Computed values

* Hg$_4$Pb$_4$S$_7$Se [P3m1]: r²SCAN mass density 6.500 g/cm3, average nearest-neighbor distance 2.666 angstrom, a-axis length 4.256 angstrom, c-axis lattice parameter 31.50 angstrom, average distance from the Hg site to its 4 nearest neighbors 2.599 angstrom
* Ag$_2$AsMn$_2$S$_6$ [C2]: GGA-PBEsol mass density 5.032 g/cm3, average nearest-neighbor distance 2.370 angstrom
* CaGaNO [Pca2$_1$]: r²SCAN mass density 4.131 g/cm3, average nearest-neighbor distance 2.022 angstrom, a-axis length 5.920 angstrom, lattice constant b 7.186 angstrom, c-axis lattice parameter 5.284 angstrom, average distance from the Ca site to its 4 nearest neighbors 2.319 angstrom
* MgB2Se4 [I4/m]: r²SCAN mass density 4.157 g/cm3, average nearest-neighbor distance 2.161 angstrom, a-axis length 7.223 angstrom, c-axis lattice parameter 5.540 angstrom, average distance from the Se site to its 2 nearest neighbors 2.073 angstrom
* BrFGe [P2$_1$/m]: rVV10 mass density 4.133 g/cm3, average nearest-neighbor distance 2.259 angstrom, a-axis length 5.764 angstrom, lattice constant b 4.284 angstrom, c-axis lattice parameter 6.060 angstrom, β (conventional cell) 112.9 deg
* AsBrTe [P3m1]: HSE06+D3 mass density 5.510 g/cm3, average nearest-neighbor distance 2.791 angstrom, a-axis length 3.921 angstrom, c-axis lattice parameter 6.393 angstrom, minimum distance from Te to any other atom 2.751 angstrom
* Se$_7$Sr$_3$Zr$_2$ [I4/mmm]: r²SCAN mass density 4.726 g/cm3, average nearest-neighbor distance 2.767 angstrom, a-axis length 5.206 angstrom, c-axis lattice parameter 25.88 angstrom, average distance from the Zr site to its 5 nearest neighbors 2.605 angstrom
* CdSiAs2 [Cm]: GGA-PBEsol mass density 4.912 g/cm3, average nearest-neighbor distance 2.407 angstrom; vs experimental value: CdSiAs2 (chalcopyrite, I-42d): density = 5.12 g/cm³ (from lattice constants)
* LaYMn4Si4 [Cmmm]: r²SCAN mass density 5.600 g/cm3, average nearest-neighbor distance 2.533 angstrom, a-axis length 5.585 angstrom, lattice constant b 10.63 angstrom, c-axis lattice parameter 5.592 angstrom, average distance from the Mn site to its 4 nearest neighbors 2.401 angstrom
* CoCu$_2$Se$_4$Si [Pmn2$_1$]: GGA-PBEsol (remark: not the ground state) mass density 5.474 g/cm3, average nearest-neighbor distance 2.332 angstrom, a-axis length 7.637 angstrom, lattice constant b 6.619 angstrom, c-axis lattice parameter 6.361 angstrom, average distance from the Co site to its 4 nearest neighbors 2.351 angstrom; vs experimental value: density = 5.32 g/cm³ (orthorhombic, calculated from X-ray cell)
* Al$_3$CoHf$_2$ [P6$_3$/mmc]: r²SCAN mass density 8.534 g/cm3, average nearest-neighbor distance 2.691 angstrom, a-axis length 5.200 angstrom, c-axis lattice parameter 8.258 angstrom, average distance from the Co site to its 6 nearest neighbors 2.550 angstrom
* CrFrS$_2$ [R$\bar{3}$m]: HSE mass density 5.925 g/cm3, average nearest-neighbor distance 2.725 angstrom, a-axis length 3.749 angstrom, c-axis lattice parameter 23.43 angstrom, average distance from the S site to its 3 nearest neighbors 2.484 angstrom